First-principles data

La3AgGeS7 in P63, neutral S vacancy (site 3 of 3), 24-atom cell
functional: PBE
mean outward shift of the defect site's first shell of neighbours: -0.396 Å
largest shift of a host atom: 0.401 Å